Calculated properties

## SnGe (P63/mmc), (11-20) surface, 8.2 Å film
r2SCAN results
DOS near E_F (about ±0.2 eV): 0.537 states/eV per atom

## Heusler FeCo2In (Fm-3m, cubic)
RPBE results
remark: doubtful
DOS near E_F (about ±0.2 eV): 0.321 states/eV per atom
DOS spin polarization near E_F: 26.56 %

## SiGe5N8 (R-3m, rhombohedral), neutral V_{N} (next to 4 Ge), 28-atom cell
PBEsol results
average outward movement of the atoms coordinating the defect site: -0.027 angstrom
maximum change in position of a host atom: 0.160 angstrom

## CsCo2As2 (I4/mmm), Cu substituting for Co, 1 in 10
PBEsol results
DOS near E_F (about ±0.4 eV): 0.622 states/eV per atom

## LiAsF6 (R-3), Sn substituting for As, 1 in 4
PBEsol results
net spin magnetisation per cell: 1 μ_B
maximum spin magnetic moment on a single atom: 0.112 μ_B

## TiPdSi2 (Pmc21, orthorhombic), (0 1 0)-oriented surface, 14.3 Å film
r2SCAN results
DOS near E_F (about ±0.2 eV): 0.530 states/eV per atom

## GeSi15 (Cm, monoclinic), P_{Si} (site 3 of 15), 1 in 45
PBEsol results
remark: doubtful
ΔE_sub: 0.17 eV

## BiSbTe3, sheet
PBEsol results
E_vac − E_CBM: 4.41 eV